Simulation summary

With HSE06, we obtain for a •Ge≡Si3 dangling-bond center close to the SiO2/relaxed Si0.75Ge0.25(001) interface (0.5 Å into the Si0.75Ge0.25 from interface 2, total charge 0, reaction: Ge• + H2O → Ge-OH + H) (remark: one path at one site in one model; the released atom ends up bonded, not free; an end point may not be fully relaxed; the path dips below its start; the reactants have a lower arrangement; not checked against measurements) an energy of the reaction-path starting point relative to the neutral dangling bond and H2O at infinite separation of 0.16 eV. With r2SCAN+rVV10, we obtain for a Si dangling bond (backed by three Si) near the interface of SiO2 on Si(001) (model 3) (0.8 Å into the Si from interface 2, total charge 0, reaction: Si• + H2O → Si-OH + H) (remark: one path at one site in one model; the bonds that change differ from those named; the released atom ends up bonded, not free; an end point may not be fully relaxed; the reactants have a lower arrangement; not checked against measurements) an energy of the reaction-path starting point relative to the neutral dangling bond and H2O at infinite separation of -0.29 eV. With HISS, we obtain for a Si dangling bond (backed by two Si and one Ge, a model of the Pb1 centre) near the interface of SiO2/Si0.5Ge0.5(001) interface with the Si0.5Ge0.5 strained to Si (1.0 Å into the Si0.5Ge0.5 from interface 1, total charge 0, reaction: Si• + H2O → Si-OH + H) (remark: one path at one site in one model; the bonds that change differ from those named; the released atom ends up bonded, not free; an end point may not be fully relaxed; not checked against measurements) an energy of the reaction-path starting point relative to the neutral dangling bond and H2O at infinite separation of -0.16 eV and a ΔETS vs. DB⁰ + H2O(g) of 1.75 eV. With HSE06, we obtain for dangling bond on a germanium atom with two Ge and one O nearest neighbors, in the vicinity of the HfO2/Ge(001) interface (0.4 Å into the Ge from interface 2, the lower (001) face of Ge against HfO2, total charge 0, reaction: Ge• + H2O → Ge-OH + H) (remark: one path at one site in one model; the start was held apart, and is no minimum; the released atom ends up bonded, not free; may include a change elsewhere in the stack; the path dips below its start; not checked against measurements) an energy of the reaction-path starting point relative to the neutral dangling bond and H2O at infinite separation of 0.12 eV.